Calculated properties

With B3LYP-D4/C-PCM with no outer waters, we obtain for [MoO(C$_{2}$O$_{4}$)(OH)(H$_{2}$O)$_{2}$] in aqueous solution (distorted octahedral, doublet, ligand bound by 2 carboxyl O; ligand, in any protonation state: oxalate) a maximum harmonic vibrational wavenumber of 3830 cm^-1.